reaction MoCp(CO)2(NO)* → MoCp(CO)(NO)* + CO* on Mo(110) precovered with 1.7 (Cp) per nm², lateral cell area: 1.75 nm² / rev-vdW-DF2 (remark: this method missed its lab check on clean surfaces' barriers) / apparent activation energy relative to the gas-phase reactant -5.81 eV
reaction NH3* → NH2* + H* on Ru(0001) precovered with 2.0 tmm per nm², 1.02 nm² cell, tmm: trimethylenemethane / rev-vdW-DF2 (remark: this method missed its lab check on clean surfaces' barriers; any barrier to entering the layer is left out) / apparent activation energy relative to the gas-phase reactant 0.22 eV